DFT results

HSE06@PBE run on Sn2GeSiO8 (space group Pm), +0.75% biaxial strain in the (001) plane finished: calculated minimum direct energy gap = 3.258 eV
GW (G0W0@PBEsol) run on ZnTe, +3% biaxial strain in the (001) plane finished: calculated minimum direct energy gap = 1.926 eV [experiment: unstrained ZnTe (F-43m): band gap 2.26 eV (298 K)]
PBE0 run on rock-salt LiCl (space group Fm-3m), +1% biaxial strain in the (110) plane finished: calculated minimum direct energy gap = 8.576 eV [experiment: unstrained LiCl (NaCl structure, Fm-3m): band gap 9.4 eV]
PBE0@PBE run on cubic perovskite KCaF3 finished: calculated minimum direct energy gap = 9.345 eV [experiment: KCaF3 (Pnma): band gap 10.86 eV]